DFT results

formula  system  functional  maximum O–Ti–O valence angle [°]
gaseous Ti(OMe)4(NHMe2)⁻  doublet, anion of: (dimethylamine)tetramethoxotitanium  ωB97X-D3(BJ)  124